Crystal	Symmetry	Functional	Result
AgGaSnS4 (silver gallium tin sulfide)	I-4	r²SCAN+rVV10	band centre from the valence band top (filled shells, Sn 5s) -8.18 eV; electrons per atom (filled shells, Sn 5p) 1.9; electrons per atom (filled shells, S 3p) 4.6; band centre from the valence band top (filled shells, S 3p) -2.45 eV
NaAgSn2Br6 (sodium silver tin bromide)	R3	r²SCAN+rVV10	band centre from the valence band top (filled shells, Br 4p) -2.55 eV
Rb3Tl2InI6 (rubidium thallium indium iodide)	C2/m	r²SCAN+rVV10	band centre from the valence band top (filled shells, In 5s) -2.41 eV; electrons per atom (filled shells, In 5p) 0.9; electrons per atom (filled shells, I 5p) 5.5; band centre from the valence band top (filled shells, I 5p) -1.54 eV
BaSn2Te3 (barium tin telluride)	Pmc21	r²SCAN+rVV10	band centre from the valence band top (filled shells, Te 5s) -10.92 eV; electrons per atom (filled shells, Te 5p) 4.6; band centre from the valence band top (filled shells, Te 5p) -2.29 eV
RbBaNbS4 (rubidium barium niobium sulfide)	P21/m	r²SCAN+rVV10	band centre from the valence band top (filled shells, S 3p) -1.45 eV
Tl2KSbCl6	R3	r²SCAN+rVV10	band centre from the valence band top (filled shells, Sb 5s) -6.92 eV; electrons per atom (filled shells, Sb 5p) 1.9; electrons per atom (filled shells, Cl 3p) 5.5; band centre from the valence band top (filled shells, Cl 3p) -2.12 eV
Cu2ZrTeSeS	C2/m	DFT (r2SCAN)	band centre from the valence band top (filled shells, Te 5p) -3.66 eV; electrons per atom (filled shells, Se 4p) 4.6; band centre from the valence band top (filled shells, Se 4p) -3.55 eV; electrons per atom (filled shells, S 3p) 4.7; band centre from the valence band top (filled shells, S 3p) -4.36 eV
Cs2NaYSb2 (cesium sodium yttrium antimonide)	Ibam	r²SCAN+rVV10	band centre from the valence band top (filled shells, Sb 5p) -0.98 eV